Computed values

Mo(CO)6 adsorbed on a full inhibitor layer of acetylacetone (enol) (bound by Hacac → C5H7O2* + ½ H2; 3.3 per nm²) on Mo(110) (clean surface) (cell footprint 1.54 nm²) was studied in r2SCAN+rVV10, where its minimum C(molecule)–H(inhibitor) distance equals 2.71 Å, its Δz of the precursor's Mo from the undisturbed layer's top heavy atom, positive above it equals 3.4 Å and its Q_Bader(adsorbate) equals -0.04 e.